amorphous Ga-Zn oxide (Ga:Zn = 2:1), O atom (neighbours Ga at 1.82 Å (which has 4 O), Ga at 1.88 Å (4 O), Zn at 1.99 Å (4 O)), defect-free, quenched sample 6, 1 eV broadening, energy scale calibrated to ZnO's measured peak by r2SCAN with a full core hole (remark: not checked against measurements; a learned potential made the glass) => O K-edge XAS peak cross-section (1st of 3 peaks) 1.34 Mb, O K-edge absorption cross section at the 2nd of 3 peaks 0.79 Mb, oxygen K-edge X-ray absorption cross section at peak 3 of 3 0.65 Mb
a-InGaO (In:Ga = 2:1), O atom (neighbours Ga at 1.85 Å (which has 4 O), In at 2.22 Å (6 O), In at 2.33 Å (6 O), In at 2.38 Å (6 O)), pristine structure from quench run 7, 1 eV line broadening, absolute energy scale set by the measured peak of ZnO by r2SCAN with half a core hole (remark: not checked against measurements; a learned potential made the glass) => O K-edge XAS peak cross-section (1st of 2 peaks) 1.35 Mb, O K-edge absorption cross section at the 2nd of 2 peaks 0.94 Mb
amorphous Ga-Zn oxide (Ga:Zn = 1:5), O atom (neighbours Zn at 1.94 Å (which has 4 O), Zn at 1.96 Å (4 O), Zn at 1.97 Å (4 O), Zn at 1.99 Å (4 O)), defect-free, quenched sample 7, 1 eV broadening, energy scale calibrated to ZnO's measured peak by r2SCAN with half a core hole (remark: not checked against measurements; a learned potential made the glass) => O K-edge XAS peak cross-section (1st of 3 peaks) 1.43 Mb, O K-edge absorption cross section at the 2nd of 3 peaks 0.96 Mb, oxygen K-edge X-ray absorption cross section at peak 3 of 3 0.64 Mb
amorphous In-Ga-Zn-O (In:Ga:Zn = 1:1:2), O atom (neighbours Ga at 1.82 Å (which has 4 O), Zn at 2.06 Å (4 O), Zn at 2.06 Å (4 O), Zn at 2.07 Å (4 O)), pristine structure from quench run 7, 1 eV line broadening, absolute energy scale set by the measured peak of ZnO by r2SCAN with a full core hole (remark: not checked against measurements; a learned potential made the glass) => O K-edge XAS peak cross-section (1st of 3 peaks) 1.09 Mb, O K-edge absorption cross section at the 2nd of 3 peaks 0.75 Mb, oxygen K-edge X-ray absorption cross section at peak 3 of 3 0.46 Mb